Within DD-r2SCANH, trigonal Hf1 N2 Zn1 [P3m1] is found to have a theoretical bandgap of 3.50 eV.
Within HSE06, orthorhombic Hf2 N3 Sc1 [Immm] is found to have a theoretical bandgap of 0.00 eV.
YAgSe2 [P2/m] (on the lattice of YAgS2) was studied in PBEsol, where its theoretical bandgap equals 0.72 eV.
orthorhombic Ag2 Cu1 [Fmmm] was studied in PBEsol, where its theoretical bandgap equals 0.00 eV.
rhombohedral B2 S6 Sn1 Ti1 [R-3] (+1% isotropic strain within the (0001) plane) was studied in LDA, where its theoretical bandgap equals 0.00 eV.
monoclinic Cd1 Ga1 Sb1 Te1 [Cm] was studied in HSE06, where its theoretical bandgap equals 0.57 eV.
CsLaTe2 [R3m] (+2.4% uniaxial strain along [11-20], other dimensions held) was studied in DSH, where its theoretical bandgap equals 2.88 eV.
Within optB86b-vdW, tetragonal Ba1 F1 La1 S2 [P4/nmm] (+0.5% isotropic strain within the (100) plane) is found to have a theoretical bandgap of 0.61 eV.